Computed values

the reaction Ru(C2H5)Cp(CO)2* → Ru(C2H5)(CO)2* + (Cp)* on Ru(0001) precovered with 7.5 H per nm², 1.59 nm² cell | r2SCAN+rVV10//rev-vdW-DF2 (remark: the same calculation in rev-vdW-DF2 missed its lab check on clean surfaces' barriers; DFT didn't follow the whole path; the clean surface's value is doubtful; it binds differently on the clean surface) | ΔΔE_TS (covered − clean, each vs. gas phase): 0.21 eV
the reaction MoO2Br2* → MoO2Br* + Br* on Mo(110) precovered with 23.2 B per nm², 1.12 nm² cell | r2SCAN+rVV10//rev-vdW-DF2 (remark: the same calculation in rev-vdW-DF2 missed its lab check on clean surfaces' barriers; it binds differently on the clean surface) | ΔΔE_TS (covered − clean, each vs. gas phase): 5.44 eV